First-principles data

## B at a Σ = 7 (321)[1̄11] symmetric tilt boundary in BCC Mo, one solute atom per 0.93 nm²
r2SCAN results
remark: this method missed its lab check
solute trapping energy at the most stable trap site relative to an interstitial site in bulk Mo, negative if trapped: -2.86 eV

## H at the Mo(110)/TaN(0001) coincidence interface with Ta-terminated WC-type TaN, most stable interstitial site, one solute atom per 1.05 nm², matched at 15:14 surface cells, rotated by 0.4°, TaN strained by 1.4% and -0.7%
r2SCAN results
remark: not checked against measurements; an idealized interface, with no sites tried inside the TaN
solute binding energy relative to an interstitial site in bulk Mo, negative if bound: -0.82 eV

## O at the coincidence interface of Mo(110) with N-terminated TiN(111), one solute atom per 0.98 nm², matched at 14:13 surface cells, rotated by 0.8°, TiN strained by 0.2% and -2.7%
r2SCAN results
remark: not checked against measurements; an idealized interface, with no sites tried inside the TiN
solute trapping energy at the most stable trap site relative to an interstitial site in bulk Mo, negative if trapped: -2.16 eV

## N at the coincidence interface of Mo(110) with Ru(0001), one solute atom per 1.05 nm², matched at 15:16 surface cells, rotated by 24.7°, Ru strained by 3% and 0.9%
r2SCAN results
remark: not checked against measurements; an idealized interface, with no sites tried inside the Ru
solute trapping energy at the most stable trap site relative to an interstitial site in bulk Mo, negative if trapped: -0.88 eV